Calculated properties

| crystal | symmetry | case | method | result |
|---|---|---|---|---|
| UPt2In | No. 139 | +3% biaxial strain in the (001) plane, other dimensions held | PBEsol+SOC | density of electronic states g(E) within roughly 0.4 eV on either side of the Fermi level 1.584 states/eV per atom; largest atomic spin magnetic moment 0.979 Bohr magnetons; maximum absolute local orbital moment 1.190 Bohr magnetons |
| Pu3Sn | No. 99 | +1.5% biaxial strain in the (100) plane, other dimensions held | DFT (PBEsol) | density of electronic states g(E) within roughly 0.4 eV on either side of the Fermi level 3.397 states/eV per atom; ⟨σ∥⟩ (tension positive) 2.010 GPa |
| Sc3SiN2 | No. 194 | at 6 GPa | DFT (LDA) | density of electronic states g(E) within roughly 0.4 eV on either side of the Fermi level 0.202 states/eV per atom |
| ZrTi3Co2Ni2Ge4 | Pm | at 6 GPa | DFT (LDA) | density of electronic states g(E) within roughly 0.4 eV on either side of the Fermi level 0.735 states/eV per atom |
| Hf2TiNi4Ge4 | Immm | +1.6% uniaxial strain along [010] | DFT (LDA) | density of electronic states g(E) within roughly 0.4 eV on either side of the Fermi level 0.473 states/eV per atom |
| TiNi4Zn2Ge | P4/mmm | P4/mmm order with 67% unlike pairs | DFT (PBEsol) | density of electronic states g(E) within roughly 0.4 eV on either side of the Fermi level 0.618 states/eV per atom; energy relative to the P4/mmm ordering with 100% unlike pairs -39.47 meV atom⁻¹ |
| C6H12AgN2O8 | No. 2 | -2.4% biaxial strain in the (001) plane | rVV10 | density of electronic states g(E) within roughly 0.4 eV on either side of the Fermi level 0.098 states/eV per atom; strain energy per atom 1.065 meV atom⁻¹; ⟨σ∥⟩ (tension positive) -0.754 GPa |
| ZrFe4Al8 | No. 139 | at 5 GPa | MVS | density of electronic states g(E) within roughly 0.4 eV on either side of the Fermi level 0.487 states/eV per atom; spin polarization near the Fermi level -33.24 %; largest atomic spin magnetic moment 2.204 Bohr magnetons |